| Formula | Space group | System | Functional | Remark | Result |
|---|---|---|---|---|---|
| MnZnGe | #129 | - | PET-OMat-S (machine-learned potential) | not the ground state | polycrystalline shear modulus in the Voigt-Reuss-Hill approximation 50.55 GPa; VRH Young's modulus 131.1 GPa; stiffness matrix element C11 158.7 GPa; stiffness matrix element C12 92.75 GPa; stiffness matrix element C13 60.25 GPa; stiffness matrix element C33 224.0 GPa |
| Ni4Co5Ir | #156 | at p = 5 GPa | PBEsol | - | magnetic moment 1.1 μ_B/atom |
| RuCuSr3O6 | #15 | - | PET-OMat-S (machine-learned potential) | without LO-TO splitting | highest optical phonon frequency at Γ 604 cm-1 |
| Ni12PtFeCo4 | #2 | -2% [100] uniaxial strain | PBEsol | - | cell parameter a 4.214 Å; b 6.576 Å; c-axis length 7.475 Å; ρ_calc 10.31 g/cc; mean distance to the closest neighbouring atom 2.427 Å; minimum first-shell coordination distance d_min of Ni 2.418 Å |